Q: What does r2SCAN meta-GGA give for Ge2HfNi(100) surface (Pmn2_1) (film thickness 5.8 Å)?
A: The work function is 4.2 eV.

Task: estimate the BEEF-vdW result for a sheet of In2S5Zn2 (R3m) (thickness 1 layer) (remark: doubtful).
Answer: work function 4.2 eV

Q: What does HSE06 hybrid DFT give for Cu4Sc3Si2(10-10) surface (P-62m) (film thickness 16.4 Å)?
A: The work function is 3.5 eV.

Q: What does DFT (PBEsol) give for a (100) film of BaInSnZn2 (approximately 9 Å thick, indexed in the ordered unit cell, with Tl on the outermost In sites)?
A: The work function is 3.6 eV.

Task: estimate the DFT (PBEsol) result for Ag2Ga2MgSr(11-20) surface (P-3m1) (film thickness 9.0 Å).
Answer: work function 3.7 eV

Q: What does r2SCAN+SOC give for C4TaW2Zr(010) surface (P2_1/m) (film thickness 7.8 Å)?
A: The work function is 4.0 eV.

Q: What does vdW-DF2 give for the (110) surface of TiTaNbRu3 (P4mm) (4.3 Å film)?
A: The work function is 4.2 eV.

Task: estimate the r2SCAN meta-GGA result for AsIn2P(11-20) surface (P-6m2) (film thickness 3.9 Å).
Answer: work function 5.6 eV